* MoSnO4 [Cmmm], +1.2% shear strain between [010] and [100]: SevenNet-l3i5 (machine-learned potential) energy difference ΔE with respect to the unstrained lattice 0.177 meV atom⁻¹, shear stress 0.386 GPa
* Pb8S7Se [P2/m], +1.5% biaxial strain in the (001) plane, other dimensions held: DFT-PBEsol energy difference ΔE with respect to the unstrained lattice 4.496 meV atom⁻¹, average in-plane normal stress (+ tensile, − compressive) 1.858 GPa
* RbYCdN2 [P222], +2.4% biaxial strain in the (100) plane, other dimensions held: DFT-PBEsol energy difference ΔE with respect to the unstrained lattice 7.594 meV atom⁻¹, average in-plane normal stress (+ tensile, − compressive) 2.079 GPa
* HfTaNi6 [P-6m2], +2% biaxial strain in the (11-20) plane: MACE-MPA-0 (machine-learned potential) energy difference ΔE with respect to the unstrained lattice 10.82 meV atom⁻¹, average in-plane normal stress (+ tensile, − compressive) 6.794 GPa